Sn₂VS₃Se₃ [R3], +1.2% (0001) biaxial strain by rVV10 -> lowest ω_opt(Γ) (< 0 if imaginary) 50.49 1/cm
D03 YMg₃ by rSCAN -> density of electronic states g(E) within roughly 0.2 eV on either side of the Fermi level 0.428 states/eV per atom, average vF 6.763 10⁵ m/s
Ni₅CoRu₄ [P2/m] by HSEsol -> density of electronic states g(E) within roughly 0.4 eV on either side of the Fermi level 0.513 states/eV per atom, spin polarisation in the vicinity of the Fermi level -6.50 %, maximum site-projected spin moment 2.118 μB
IrAuO₂ [P6₃/mmc], using the AuAlO₂ cell parameters by HISS -> computed Eg 2.7 eV